First-principles data

We ran LAK on r²SCAN geometries on an O atom (bonded to 1 In, 1 Ga and 1 Zn at 1.89 to 2.04 Å) in amorphous InGaZnO4 of low density (5.53 g/cm³) (defect-free, quenched sample 7) (remark: such values missed their lab check; a learned potential made the glass) and found that its C_Q(¹⁷O) is 3.94 MHz.